DFT results

## a-SiCN:H (39 at.% H, Si36N22C28H54), reaction Si-CH3 + HF → Si-F + CH4 of one molecule with one Si-CH3 bond, one site picked for a low-lying TS, d(Si–C) = 1.86 Å, attacked Si bound to 2 N + 2 C, leaving C to 3 H + 1 Si, ∠Si–C–X = 110°, 111°, 112°
PBE0-D3(BJ) on r²SCAN+rVV10 geometries results
remark: not checked against measurements; the glass is a bond-switching model
energy of the unreacted molecule adjacent to the bond vs. the isolated molecule and guest-free glass: -0.25 eV

## methylated silica glass (SiCOH) with three Si atoms for every two methyl groups (simulation cell Si27C18O45H54), reaction Si-O + H2 → Si-H + H-O of one molecule with one Si-O bond, single typical site: bond length 1.64 Å, Si under attack with 3 O and 1 C neighbors, departing O with 2 Si neighbors and a bond angle of 138°
rev-vdW-DF2 on r²SCAN+rVV10 geometries results
remark: not checked against measurements; the glass is a bond-switching model
energy of the unreacted molecule adjacent to the bond vs. the isolated molecule and guest-free glass: -0.06 eV

## hydrogenated amorphous SiC with 42 atomic percent hydrogen (simulated as Si40C44H60), reaction Si-H + HCl → Si-Cl + H2 of one molecule with one Si-H bond, at one 1.49 Å bond picked for a low transition state and for a low product, with the attacked Si bonded to 1 H and 3 C, and the leaving H to 1 Si
PBE0-D3(BJ) on r²SCAN+rVV10 geometries results
remark: not checked against measurements; the glass is a bond-switching model
energy of the unreacted molecule adjacent to the bond vs. the isolated molecule and guest-free glass: -0.01 eV